First-principles data

Ti2RuHfO8 (space group #12)
functional: MACE-MPA-0 (machine-learned potential)
shear modulus (VRH average): 83.09 GPa
modulus of elasticity (Hill average): 219.5 GPa
Voigt-Reuss-Hill Poisson ratio ν_VRH: 0.321
polycrystalline longitudinal sound velocity: 7.151 km/s
S-wave velocity of the polycrystalline material: 3.673 km/s
θ_D from elastic constants: 545.6 K

InAgCoCe2 (space group #26), +2% biaxial strain in the (100) plane, other dimensions held
functional: DFT-PBE
calculated band gap: 0.00 eV

ordered Cd0.5Zn0.5S (space group #46)
functional: DFT-r2SCAN
crystal density: 4.488 g/cm^3
mean nearest-neighbor separation: 2.388 Å
lattice parameter a: 7.963 Å
b-axis lattice constant: 8.003 Å
lattice parameter c: 11.23 Å

WSnLi2O6 (space group #146)
functional: optB88-vdW
directional harmonic mean hole mass ⟨1/m_h*⟩⁻¹: 2.931 m₀

bracewellite (HCrO2)
functional: r2SCAN+rVV10
remark: doubtful: it includes the strain energy of another functional's geometry
total energy with respect to the Cmcm structure: -42.82 meV atom⁻¹

orthorhombic SiS2 (space group Ibam), +1.6% biaxial strain in the (001) plane
functional: r2SCAN+D4
electron effective mass m*: 0.88 m₀

InGaNAs (space group R3m), +3% shear strain between [0001] and [1-100]
functional: DFT-PBE
E_strain: 1.654 meV atom⁻¹
shear stress: 0.903 GPa

TaSiC2 (space group P3m1), P3m1 order with 12% unlike pairs
functional: DFT-PBE
crystal density: 7.808 g/cm^3
mean nearest-neighbor separation: 1.973 Å
lattice parameter a: 3.231 Å
lattice parameter c: 21.93 Å